Q: What does PBEsol give for Sb₂Sn₂O₇ in Fd3̄m, No. 227?
A: The hole effective mass (harmonic mean over directions) is 2.503 m_0, the G_Hill is 74.17 GPa, the Young's modulus (Voigt–Reuss–Hill average) is 194.0 GPa, the C11 is 277.2 GPa and the C12 is 113.7 GPa.

Task: estimate the rev-vdW-DF2 result for SnGeSe2 in Pmc21.
Answer: hole effective mass (harmonic mean over directions) 0.356 m_0

Task: estimate the LDA result for CuPt-ordered In₀.₅Ga₀.₅P ((0001) plane strained biaxially by -1.5%).
Answer: hole effective mass (harmonic mean over directions) 0.174 m_0, E_strain 5.677 meV atom⁻¹ and average in-plane normal stress (+ tensile, − compressive) -2.630 GPa

Task: estimate the GLLB-SC result for BiAlO₃ in R3m, No. 160 (P = 2.5 GPa).
Answer: hole effective mass (harmonic mean over directions) 1.049 m_0

Q: What does vdW-DF-cx give for ordered MoS₀.₅SeTe₀.₅ in P2₁/m, No. 11 ((001) plane strained biaxially by -1.2%)?
A: The hole effective mass (harmonic mean over directions) is 1.306 m_0.

Task: estimate the PBE result for tetragonal Zn₃P₂ ((001) plane strained biaxially by +1.6%) (remark: doubtful: the gap is so narrow that the bands may be inverted).
Answer: hole effective mass (harmonic mean over directions) 0.220 m_0

Task: estimate the LDA result for InAl3P4 in Pm (at 0.5 GPa).
Answer: hole effective mass (harmonic mean over directions) 0.351 m_0

Task: estimate the r2SCAN result for KScF₄ in I4̄m2, No. 119.
Answer: hole effective mass (harmonic mean over directions) 4.058 m_0

Task: estimate the AM05 result for Na2TaNbO6 in R3 (+2% biaxial strain in the (0001) plane) (remark: doubtful).
Answer: hole effective mass (harmonic mean over directions) 3.455 m_0

Task: estimate the PBEsol result for AlSb in F4̄3m, No. 216.
Answer: hole effective mass (harmonic mean over directions) 0.159 m_0
Experimentally, AlSb (F-43m) has a hole mass of 0.4 m_e.

Q: What does PBE give for Si₂GeO₆ in C222, No. 21 (+0.8% [100] uniaxial strain) (remark: doubtful)?
A: The hole effective mass (harmonic mean over directions) is 2.857 m_0.

Task: estimate the SCAN result for cubic KTaO₃ (-3.6% biaxial (001) strain at constant perpendicular cell length) (remark: doubtful).
Answer: hole effective mass (harmonic mean over directions) 1.392 m_0